Simulation summary

NbCo5 (space group Cmmm), (100) surface, 7.1 Å film
functional: r2SCAN meta-GGA
E_vac − E_F: 4.4 eV

orthorhombic CoNiAs (space group #62), (010) face, film thickness 7.0 Å
functional: v2-sregTM
E_vac − E_F: 4.7 eV